We ran MEAM (force field) on the (001) face of Pd2Ni intermetallic (space group I4/mmm, #139) (5.4 Å film) and found that its surface energy is 1.65 J/m2.
We ran PBEsol on cadmium carbodiimide (CdCN2) (space group R-3m, #166) and found that its calculated widest gap near the Fermi level is 2.283 eV and its calculated gap between filled and empty levels is 2.283 eV.
We ran HSEsol on the (001) surface of Ga4SiO8 (space group C2/m) (15.1 Å film) and found that its calculated band gap is 2.83 eV.
We ran r2SCAN on Cs replacing Ba (Cs_Ba) in BaP10 (barium phosphide) (space group Cmc21, #36) (1 in 6) and found that its lattice constant a is 6.500 Å, its lattice constant b is 13.00 Å, its lattice constant c is 12.14 Å, its mean distance from the doped site to its 12 nearest neighbours is 3.667 Å and its change in volume per atom is 1.494 %.
When CsAuTeSe2 (space group C2/c) is calculated with PBE0, the calculated widest gap near the Fermi level is 2.641 eV and the calculated gap between filled and empty levels is 2.641 eV.
When a film with its surfaces parallel to the (100) planes of BaMnFeP2 (barium manganese iron phosphide) (about 8 Å thick, with V for the outermost Mn) is calculated with HSE06 (remark: doubtful), the work function is 3.52 eV.
When the (11-20) face of BaCaPt2Ga2 intermetallic (space group P-3m1, #164) (8.8 Å film) is calculated with r2SCAN, the mean distance to the nearest neighbour is 2.698 Å, the distance between the film's outermost nuclei is 6.861 Å and the shortest distance between two atoms is 2.435 Å.
When the (11-20) face of Ba4CaTe5 (barium calcium telluride) (space group R-3m, #166) (7.2 Å film) is calculated with MS0, the calculated smallest direct gap is 1.370 eV.
We ran HSE06 on the (11-20) surface of hexagonal Gd2O3 (space group P-3m1) (5.6 Å film) and found that its net magnetic moment is 2.80 μB/atom.
We ran PBEsol on a film with its surfaces parallel to the (10-10) planes of Ni6Zn2Ge (nickel zinc germanide) (about 12 Å thick (on the ordered crystal's own axes), with Pd for the outermost Ni) and found that its mean distance to the nearest neighbour is 2.410 Å, its height between the outermost atoms is 10.33 Å and its distance from a replaced site to the nearest atom of the rest of the film is 2.562 Å.
When Si substituting for Al in RuCu3Al8 (space group Pm-3m) (1 in 32) is calculated with HSE12s, the density of states within about 0.4 eV of the Fermi level is 0.322 states/eV per atom.
When a neutral P self-interstitial (P_i) in Sr2NiCuP2 (strontium nickel copper phosphide) (space group P-6m2, #187) (24-atom cell) is calculated with BEEF-vdW, the density of states within about 0.4 eV of the Fermi level is 0.300 states/eV per atom.
We ran PBEsol on C replacing O (C_O) in corundum-type divanadium trioxide (1 in 24) and found that its density of states within about 0.4 eV of the Fermi level is 0.548 states/eV per atom, its spin polarisation near the Fermi level is 29.15 %, its net spin moment of the cell is 15.72 μB and its largest spin moment on one atom is 0.958 μB.
We ran PBEsol on the (11-20) surface of Pb3CdS2Se2 (space group R-3m) (4.2 Å film) and found that its ionization energy is 5.00 eV.
We ran HSE06 on the (100) surface of RbGdTe4 (space group P4/nbm) (6.8 Å film) and found that its calculated band gap is 1.58 eV.
We ran r2SCAN on Re substituting for Ti in rock-salt TiC (space group Fm-3m) (12.5% Re) and found that its density of states within about 0.4 eV of the Fermi level is 0.329 states/eV per atom.